{"formula": "otherwise H-covered Si(001)-2×1 with rebonded SB steps", "case": "reaction Si2H6(g) → Si2H5* + H* (dissociative adsorption; Si2H5 goes to the Ge atom and H to the Si atom) at two neighbouring rebonded atoms at a step's foot (bare Si and bare Ge), 4.73 nm² cell", "xc": "r2SCAN+rVV10", "Si-Ge distance at the transition state (a bond that the reaction forms) [Å]": 3.17, "H-Si distance at the transition state (a bond that the reaction forms) [Å]": 1.74, "Si-H distance at the transition state (a bond that the reaction breaks) [Å]": 1.64, "lower bound on the transition state's imaginary frequency [cm-1]": 48}